DFT results

AsSbSe glass (atomic ratio As:Sb:Se = 16:8:76) by HSE (remark: a learned potential made the glass; the network and its density may be an artifact of the potential) → calculated Eg excluding tail states 2.120 eV
AsSbTeSe glass (atomic ratio As:Sb:Te:Se = 17:13:14.7:55.3) by HSE (remark: a learned potential made the glass; the network and its density may be an artifact of the potential) → calculated Eg excluding tail states 1.819 eV
amorphous Sb23As9Se68 by HSE (remark: a learned potential made the glass; the network and its density may be an artifact of the potential) → calculated Eg excluding tail states 1.929 eV